Pb8S5Se3 (Pm) by r2SCAN => calculated largest Eg near the Fermi energy 0.654 eV, calculated energy gap between occupied and unoccupied states 0.654 eV
rhombohedral Ca1 Ni1 O8 Sc4 (R3m), chlorine replacing oxygen (next to 1 Ni and 3 Sc), on 1 of 16 sublattice sites by r2SCAN => calculated largest Eg near the Fermi energy 0.778 eV, calculated energy gap between occupied and unoccupied states 0.778 eV
WZ GaAs, antimony replacing arsenic, on 1 of 24 sublattice sites by HSE06 => calculated largest Eg near the Fermi energy 1.255 eV, calculated energy gap between occupied and unoccupied states 1.255 eV [experimental value: undoped GaAs (zincblende, F-43m): band gap 1.42 eV (298 K)]
Pt3SnSeS7 (Cm), Au substituting for Pt (site 3 of 3), 8.33% Au by HSE06+D3(BJ) => calculated largest Eg near the Fermi energy 0.454 eV, calculated energy gap between occupied and unoccupied states 0.454 eV, total magnetic moment per cell 1 Bohr magnetons, largest atomic spin magnetic moment 0.226 Bohr magnetons